DFT-PBEsol predicts that interstitial B at the metastable form of the coincidence interface of C54 TiSi2(001) with N-terminated wurtzite AlN(000-1) (one solute in every 0.79 nm², 4:9 surface cells coincident, 0.1° twist, AlN lattice strained by 2.5% and 1.9%, axes ordered from a (shortest) to c (longest)) (remark: not checked against measurements; an idealized interface, with no sites tried inside the AlN; the clean interface may be only metastable) has a lowest segregation energy relative to an interstitial site in bulk TiSi2 (negative = favored) of -1.07 eV.
RPBE+D4 predicts that interstitial B at the coincidence interface of C54 TiSi2(001) with two sheets of graphene (one solute atom per 0.59 nm², matched at 1:4 surface cells, rotated by 0.1°, graphene strained by -2.8% and -3.4%, with a the shortest axis and c the longest) (remark: not checked against measurements; an idealized interface, with no sites tried inside the graphene) has a lowest segregation energy relative to an interstitial site in bulk TiSi2 (negative = favored) of -0.07 eV.